Task: estimate the hybrid DFT (HSE06) result for wurtzite-type AlN with magnesium substituted on 4.17% and zirconium on 4.17% of the cation sites (fully relaxed Al44Mg2Zr2N48 supercell, one special quasi-random structure).
Answer: clamped static relative permittivity perpendicular to the c axis 8.08 and static k value along c at fixed strain 9.97

Q: What does r²SCAN+rVV10 give for wurtzite AlN with La on 16.7% of the cation sites ((0001) film at +1% biaxial strain, one quasi-random Al40La8N48 cell) (remark: not checked against measurements)?
A: The clamped static relative permittivity perpendicular to the c axis is 11.40 and the static k value along c at fixed strain is 13.24.

Task: estimate the r²SCAN+rVV10 result for wurtzite GaN with 4.17% Lu on the cation sublattice (fully relaxed Ga46Lu2N48 supercell, one special quasi-random structure) (remark: not checked against measurements).
Answer: clamped static relative permittivity perpendicular to the c axis 9.69 and static k value along c at fixed strain 10.76

Q: What does DFT (PBEsol) give for wurtzite-type ZnO with lithium substituted on 4.17% and gallium on 4.17% of the cation sites (fully relaxed Zn44Li2Ga2O48 supercell, one special quasi-random structure) (remark: not checked against measurements)?
A: The clamped static relative permittivity perpendicular to the c axis is 9.81 and the static k value along c at fixed strain is 10.68.

Task: estimate the DFT (r2SCAN) result for wurtzite AlN with Mg on 25% of the cation sites and Sn on 25% of the cation sites (stress-free, one quasi-random Al24Mg12Sn12N48 cell).
Answer: clamped static relative permittivity perpendicular to the c axis 9.18 and static k value along c at fixed strain 10.81

Q: What does hybrid DFT (HSE06) give for wurtzite-structure Zn0.67Mg0.33O with 4.17% cation-site occupancy by scandium and 2.08% charge-compensating metal-site vacancies (fully relaxed Zn29Mg16Sc2O48 supercell, one special quasi-random structure) (remark: not checked against measurements)?
A: The clamped static relative permittivity perpendicular to the c axis is 7.06 and the static k value along c at fixed strain is 10.93.

Task: estimate the DFT (PBEsol) result for vacancy-compensated Zn-doped wurtzite Al0.67Sc0.33N (Zn on 18.8% of cation sites, vacancies on 6.25% of N sites) (fully relaxed Al23Sc16Zn9N45 supercell, one special quasi-random structure).
Answer: clamped static relative permittivity perpendicular to the c axis 10.24 and static k value along c at fixed strain 15.73

Q: What does DFT-LDA give for wurtzite GaN with 25% Sb on the cation sublattice (fully relaxed Ga36Sb12N48 supercell, one special quasi-random structure) (remark: not checked against measurements; the gap is narrow, which makes responses unsure)?
A: The clamped static relative permittivity perpendicular to the c axis is 23.10 and the static k value along c at fixed strain is 20.25.

Q: What does DFT-LDA give for wurtzite Al0.67Sc0.33N with 16.7% Y on the cation sublattice ((0001) film, -2% epitaxial strain, one Al24Sc16Y8N48 SQS supercell) (remark: not checked against measurements)?
A: The clamped static relative permittivity perpendicular to the c axis is 10.91 and the static k value along c at fixed strain is 14.88.

Q: What does r²SCAN+rVV10 give for wurtzite Al0.75Sc0.25N with Ca on 8.33% of the cation sites and Zr on 8.33% of the cation sites (stress-free, one quasi-random Al28Sc12Zr4Ca4N48 cell)?
A: The clamped static relative permittivity perpendicular to the c axis is 10.11 and the static k value along c at fixed strain is 14.58.

Q: What does DFT (r2SCAN) give for wurtzite-structure AlN with 12.5% cation-site occupancy by silicon and 4.17% charge-compensating metal-site vacancies (fully relaxed Al40Si6N48 supercell, one special quasi-random structure)?
A: The clamped static relative permittivity perpendicular to the c axis is 7.96 and the static k value along c at fixed strain is 9.48.

Task: estimate the DFT (r2SCAN) result for wurtzite-type AlN with magnesium substituted on 6.25% and molybdenum on 2.08% of the cation sites (fully relaxed Al44Mg3MoN48 supercell, one special quasi-random structure).
Answer: clamped static relative permittivity perpendicular to the c axis 8.27 and static k value along c at fixed strain 10.18